DFT results

A neutral Mo vacancy (next to 3 Mo and 11 V) in V13Mo3 (space group Amm2) (32-atom cell, Mo-rich) was studied in DFT (PBEsol), where its defect formation energy equals 3.08 eV. Within optB86b-vdW, the neutral Ptᵢ defect in Pt₆Ir₂GeSi₇ (space group #6) (32-atom supercell, elemental reference states) (remark: doubtful: it includes the strain energy of another functional's geometry) is found to have a defect formation energy of 2.30 eV. The neutral V_{S} defect (site 3 of 4) in NbMo₂TiS₈ (space group #44) (24-atom supercell, elemental reference states) was studied in r2SCAN+D3(BJ), where its defect formation energy equals 3.64 eV. The neutral V_{C} defect (next to 2 Hf and 4 Nb) in Nb₃HfC₂N₂ (space group #8) (32-atom supercell, elemental reference states) was studied in DFT (PBEsol), where its defect formation energy equals 1.15 eV.